| compound | system | method | remark | initial-state Ga 1s core-level binding energy shift relative to the Ga average in the defect-free film [eV] | initial-state contribution to the Ga 1s binding energy shift, referenced to the same atom with no defect present [eV] |
|---|---|---|---|---|---|
| amorphous In-Ga-Zn-O (In:Ga:Zn = 1:2:1) | Ga atom (bonded to 4 O; 3.64 Å from the defect) at an O vacancy (charge +2; the missing O was bonded to 1 In and 2 Ga; nearest metals Ga at 2.1 Å, Ga at 2.3 Å, In at 3.2 Å, In at 3.4 Å and Ga at 3.5 Å) | DFT-r2SCAN | not checked against measurements; a learned potential made the glass; the structure isn't a minimum in HSE06; includes a lasting rearrangement of the glass; without the cell's charged background, about 0.2 eV higher per unit of positive charge; with the core hole its sign may differ | 0.67 | 0.45 |
| amorphous ternary oxide containing gallium and zinc in a mole ratio of 5 to 1 | Ga atom (with a share of the trapped electrons; neighbours O at 1.90, 1.90 and 1.95 Å; nearest metal Ga at 2.56 Å; 1.46 Å from the defect) at an O vacancy with one H 2.9 Å away (charge -1; as H on metal; the missing O was bonded to 3 Ga; the metals nearest to the vacant site are Ga at 1.5 Å, Ga at 1.6 Å, Ga at 2.1 Å, Ga at 3.1 Å and Ga at 3.5 Å) | DFT-r2SCAN | not checked against measurements; a learned potential made the glass; metals trap two of the electrons; without the cell's charged background, about 0.2 eV higher per unit of positive charge; with the core hole its sign may differ | 0.07 | 0.08 |
| amorphous In-Ga-Zn oxide (In:Ga:Zn = 3:2:1) | Ga atom (bonded to 4 O; 3.27 Å from the defect) at an O vacancy with one H 2.8 Å away (charge -1; as H on metal; the missing O was bonded to 4 In; the metals nearest to the vacant site are In at 1.7 Å, In at 2.0 Å, In at 2.2 Å, In at 2.4 Å and Ga at 3.4 Å) | DFT-r2SCAN | not checked against measurements; a learned potential made the glass; it may ionize in a larger cell; metals trap two of the electrons, and in HSE06 such forms are almost never as stable as charge +1; without the cell's charged background, about 0.2 eV higher per unit of positive charge; with the core hole its sign may differ | -0.26 | -0.02 |
| amorphous In-Ga-Zn oxide (In:Ga:Zn = 1:1:2) | Ga atom (bonded to 4 O; 4.00 Å from the defect) at an O vacancy holding two H (charge 0; as two H on metals; the missing O was bonded to 2 In and 2 Zn; nearest metals Zn at 1.8 Å, In at 2.2 Å, In at 2.4 Å, Zn at 2.6 Å and Ga at 3.3 Å) | DFT-r2SCAN | not checked against measurements; a learned potential made the glass; with the core hole its sign may differ | -0.03 | 0.16 |
| amorphous ternary oxide containing indium and gallium in a mole ratio of 1 to 5 | Ga atom (bonded to 4 O and 1 H; to 5 O without the defect; 1.78 Å from the defect) at an O vacancy holding one H (charge +1; as H on metal; the missing O was bonded to 3 Ga; nearest metals Ga at 1.7 Å, Ga at 2.1 Å, Ga at 2.2 Å, Ga at 3.4 Å and Ga at 3.6 Å) | DFT-r2SCAN | not checked against measurements; a learned potential made the glass; the structure isn't a minimum in HSE06; without the cell's charged background, about 0.2 eV higher per unit of positive charge; with the core hole its sign may differ | 0.65 | 0.62 |
| amorphous ternary oxide containing indium and gallium in a mole ratio of 1 to 2 | Ga atom (bonded to 4 O; 3.82 Å from the defect) at an O vacancy holding one H (charge -1; as H on metal; the missing O was bonded to 1 In and 2 Ga; nearest metals Ga at 1.6 Å, In at 1.7 Å, Ga at 2.1 Å, Ga at 3.2 Å and Ga at 3.8 Å) | DFT-r2SCAN | not checked against measurements; a learned potential made the glass; metals trap two of the electrons, and in HSE06 such forms are almost never as stable as charge +1; without the cell's charged background, about 0.2 eV higher per unit of positive charge; with the core hole its sign may differ | 0.32 | -0.03 |
| amorphous Ga2O3 | Ga atom (with a share of the trapped electrons; neighbours O at 1.90, 1.91, 1.93 and 2.21 Å; nearest metal Ga at 2.48 Å; 1.76 Å from the defect) at an O vacancy with one H 2.6 Å away (charge -1; as H on metal; the missing O was bonded to 4 Ga; the metals nearest to the vacant site are Ga at 1.5 Å, Ga at 1.8 Å, Ga at 2.3 Å, Ga at 2.3 Å and Ga at 3.3 Å) | DFT-r2SCAN | not checked against measurements; a learned potential made the glass; metals trap two of the electrons; without the cell's charged background, about 0.2 eV higher per unit of positive charge; with the core hole its sign may differ | -0.25 | -0.18 |
| amorphous ternary oxide containing gallium and zinc in a mole ratio of 2 to 1 | Ga atom (bonded to 4 O; 2.58 Å from the defect) at interstitial H (charge +1; as a hydroxyl; nearest metals Zn at 2.4 Å, Ga at 2.4 Å, Ga at 2.6 Å, Zn at 2.6 Å and Ga at 2.8 Å) | DFT-r2SCAN | not checked against measurements; a learned potential made the glass; includes a lasting rearrangement of the glass; without the cell's charged background, about 0.2 eV higher per unit of positive charge; with the core hole its sign may differ | 0.02 | -0.12 |